According to PBE0-D3(BJ), the gas-phase reaction P(tBu)3 → P(tBu)2 + tBu has a P-C bond length to the leaving ligand in the reactant of 1.910 Å, an overall Wiberg-Mayer bond order between the leaving ligand and the rest of the complex of 0.92, a relaxed force constant of the bond that breaks of 208 N/m, a Bader charge of the leaving ligand in the reactant of -0.37 e and an unrelaxed electronic dissociation energy of 293 kJ mol⁻¹.